DFT-r2SCAN run on Y2Rh4Ge3Sb in P-4m2 finished: ΔHf = -0.86 eV per atom
DFT-r2SCAN run on Ag7Au5 in C2/m finished: ⟨q_Bader⟩(Ag) = 0.17 e, ⟨q_Bader⟩(Au) = -0.24 e
DFT-r2SCAN run on CoGa2 in I4/mmm finished: wavelength of the dip in R(λ) = 440 nm, dip reflectivity R_dip = 41 %
r2SCAN+U run on ZnCr2O(PO4)2 in Pnma finished: B/G ratio = 1.94, longitudinal wave speed cL = 6.37 km s⁻¹, sound velocity vT (shear mode) = 3.52 km s⁻¹, Debye sound velocity vD = 3.92 km s⁻¹, Debye temp. = 524 K, κL,min = 1.5 W/(m·K)
DFT-r2SCAN run on BaSrInNbO6 in F-43m finished: E(VB) − E(VB−1) = 0.00 eV
r2SCAN+U shifted to the HSE06 gap run on NaCaMoF6 in P-31c finished: E_onset (direct absorption, α = 1/μm) = 6.71 eV, theoretical absorption threshold measured from the band-gap energy = 2.14 eV, E_onset (direct absorption, α = 10/μm) = 7.90 eV, direct optical absorption coefficient α at λ = 589 nm = 0.00 per μm, maximum theoretical PV efficiency for a 0.5-micrometer-thick absorber (direct absorption only) = 0.0 %
DFT-r2SCAN run on CaLaAg4 in F-43m finished: reflectivity (450 nm) = 39 %, reflectivity (550 nm) = 65 %, reflectivity (633 nm) = 66 %, reflectivity (650 nm) = 67 %
DFT-r2SCAN run on CaLa4Y in P4/mmm finished: stiffness matrix element C11 = 51.1 GPa, stiffness matrix element C12 = 1.2 GPa, stiffness matrix element C13 = 18.7 GPa, stiffness matrix element C33 = 34.0 GPa, stiffness matrix element C44 = 22.2 GPa, stiffness matrix element C66 = 8.0 GPa